r2SCAN with semicore states predicts that a Zn atom (bonded to 4 O at 1.89 to 2.19 Å) in amorphous InGaZnO4 of low density (4.75 g/cm³) (defect-free, quenched sample 3) (remark: such values missed their lab check; a learned potential made the glass) has an electric quadrupole interaction constant C_Q(⁶⁷Zn) of 39.3 MHz.

LAK on r2SCAN geometries predicts that a Zn atom (bonded to 4 O; to 5 O without the defect; 3.66 Å from the defect) at interstitial H (charge +1; as a hydroxyl; nearest metals Zn at 2.2 Å, Zn at 2.5 Å, In at 2.6 Å, In at 2.7 Å and Ga at 2.9 Å) in amorphous mixed oxide of indium, gallium and zinc in the atomic proportions 5:1:6 (remark: such values missed their lab check; a learned potential made the glass) has an electric quadrupole interaction constant C_Q(⁶⁷Zn) of 22.8 MHz.

r²SCAN gives a Zn atom (bonded to 3 O; to 4 O without the defect; 3.90 Å from the defect) at an O vacancy holding one H (charge -1; as H on metal; the missing O was bonded to 4 Zn; nearest metals Zn at 1.8 Å, Zn at 1.8 Å, Zn at 2.2 Å, Zn at 2.7 Å and Zn at 3.3 Å) in Ga-Zn-O in the amorphous phase (Ga:Zn at. ratio 1:5) (remark: such values missed their lab check; a learned potential made the glass; metals trap two of the electrons, and in HSE06 such forms are almost never as stable as charge +1) an electric quadrupole interaction constant C_Q(⁶⁷Zn) of 7.1 MHz and an EFG asymmetry parameter η of 0.17.

r²SCAN gives a Zn atom (bonded to 5 O; to 4 O without the defect; 3.12 Å from the defect) at an O vacancy holding one H (charge -1; as H on metal; the missing O was bonded to 3 In and 1 Zn; nearest metals In at 1.7 Å, In at 2.3 Å, In at 2.5 Å, In at 2.5 Å and Zn at 3.5 Å) in In-Zn-O in the amorphous phase (In:Zn at. ratio 1:1) (remark: such values missed their lab check; a learned potential made the glass; it may ionize in a larger cell; metals trap two of the electrons, and in HSE06 such forms are almost never as stable as charge +1) an electric quadrupole interaction constant C_Q(⁶⁷Zn) of -18.5 MHz and an EFG asymmetry parameter η of 0.55.

r²SCAN predicts that a Zn atom (bonded to 4 O; 2.49 Å from the defect) at interstitial H (charge -1; as a hydroxyl; nearest metals Zn at 2.5 Å, Zn at 2.7 Å, Zn at 2.8 Å, Ga at 2.9 Å and Ga at 3.0 Å) in amorphous Ga-Zn oxide (Ga:Zn = 1:2) (remark: such values missed their lab check; a learned potential made the glass; it may ionize in a larger cell; metals trap two of the electrons, and in HSE06 such forms are almost never as stable as charge +1) has an electric quadrupole interaction constant C_Q(⁶⁷Zn) of 13.2 MHz and an EFG asymmetry parameter η of 0.07.

r²SCAN gives a Zn atom (bonded to 4 O at 1.90 to 2.09 Å) in amorphous mixed oxide of indium, gallium and zinc in the atomic proportions 1:1:2 (undefected host, quenched structure no. 5) (remark: such values missed their lab check; a learned potential made the glass) an electric quadrupole interaction constant C_Q(⁶⁷Zn) of 22.8 MHz and an EFG asymmetry parameter η of 0.87.

HSE06 on r2SCAN geometries predicts that a Zn atom (bonded to 4 O; 3.58 Å from the defect) at interstitial H (charge -1; as H on metal; nearest metals Zn at 1.6 Å, Ga at 2.4 Å, Zn at 2.8 Å, Zn at 2.9 Å and Zn at 3.0 Å) in amorphous mixed oxide of indium, gallium and zinc in the atomic proportions 1:3:6 (remark: such values missed their lab check; a learned potential made the glass; usually not the lowest form at this charge) has an electric quadrupole interaction constant C_Q(⁶⁷Zn) of 32.8 MHz.

LAK on r2SCAN geometries predicts that a Zn atom (bonded to 4 O; 3.13 Å from the defect) at interstitial H (charge -1; as a hydroxyl; nearest metals Zn at 2.3 Å, Zn at 2.6 Å, Zn at 2.6 Å, Zn at 2.6 Å and Zn at 2.7 Å) in In-Zn-O in the amorphous phase (In:Zn at. ratio 1:2) (remark: such values missed their lab check; a learned potential made the glass; it may ionize in a larger cell; metals trap two of the electrons, and in HSE06 such forms are almost never as stable as charge +1) has an electric quadrupole interaction constant C_Q(⁶⁷Zn) of 27.8 MHz.